Sr4InO5 (I4) was studied in r2SCAN+rVV10, from the optical spectrum, where its Drude plasma frequency equals 1.82 eV. Mn3Co4Si (I4/mmm) was studied in r2SCAN, from the optical spectrum, where its Drude plasma frequency equals 2.90 eV. LiCa3Te4 (Pm-3m) (wavelength: 633, thickness: 10) was studied in r2SCAN+rVV10, from the optical spectrum, where its Drude plasma frequency equals 1.94 eV. ScIn (P4/mmm) was studied in r2SCAN, from the optical spectrum, where its Drude plasma frequency equals 4.05 eV.